Calculated properties

With GGA-PBEsol, we obtain for Na2O (space group R-3m, No. 166) a calculated smallest direct gap of 1.038 eV.
Calculations on Ag2ZnSnS4 (space group I-42m) (at 4.5 GPa) with GLLB-SC yield a calculated smallest direct gap of 1.405 eV.
With GGA-PBEsol, we obtain for BaCuSF (space group P4/nmm, No. 129) a calculated smallest direct gap of 1.504 eV. Measurements on it find a band gap of 3.2 eV (P4/nmm, 298 K, bulk, undoped).
Calculations on V2MoO8 (space group C2/m, No. 12) with HSE yield a calculated smallest direct gap of 1.814 eV.
Calculations on CH7N7O4 (space group Pc, No. 7) with vdW-DF2 yield a calculated smallest direct gap of 2.319 eV.
With HSE, we obtain for In5P3Sb2 (space group Imm2, No. 44) a calculated smallest direct gap of 0.263 eV.
With LC-ωPBE, we obtain for Ga2Al2PAs3 (space group P3m1, No. 156) (+1% uniaxial strain along [0001]) a calculated smallest direct gap of 6.703 eV, an energy relative to the unstrained cell of 1.073 meV/atom and a uniaxial stress, positive in tension of 1.807 GPa.
Calculations on AlB5N6 (space group P3m1, No. 156) (-3.6% biaxial strain in the (10-10) plane, other dimensions held) with PBE0@PBE yield a calculated smallest direct gap of 7.026 eV.
With GW (G₀W₀@PBE), we obtain for In2SeS (space group P-6m2, No. 187) a calculated smallest direct gap of 1.212 eV.
With HSE, we obtain for Be2SnPbAs4 (space group I-4, No. 82) (at 1 GPa) a calculated smallest direct gap of 0.875 eV.
With optB88-vdW, we obtain for SnGeSSe (space group P21/m, No. 11) (+2% biaxial strain in the (001) plane) a calculated smallest direct gap of 1.194 eV.
With HSE, we obtain for Y3TaO7 (space group Cmcm, No. 63) (-1% biaxial strain in the (010) plane) a calculated smallest direct gap of 5.114 eV.